{"compound": "MoNbAs3", "space_group": "#12", "system": "neutral molybdenum-on-niobium antisite, 30-atom supercell, elemental reference states", "method": "BEEF-vdW", "remark": "doubtful: it includes the strain energy of another functional's geometry", "E_form [eV]": 0.37}
{"compound": "In6AlSb7", "space_group": "#119", "system": "neutral indium vacancy defect (site 2 of 3), 28-atom supercell, elemental reference states", "method": "PBEsol", "E_form [eV]": 2.35}
{"compound": "K2MgCoH6", "space_group": "#147", "system": "neutral native hydrogen interstitial, 30-atom supercell, elemental reference states", "method": "LDA", "remark": "doubtful: it includes the strain energy of another functional's geometry", "E_form [eV]": -0.41}
{"compound": "Ca2Zn2Bi3", "space_group": "P-1", "system": "neutral Ca-on-Zn antisite (site 2 of 2), 28-atom cell, from the pure elements", "method": "PET-OMAD-S (machine-learned potential)", "E_form [eV]": -0.68}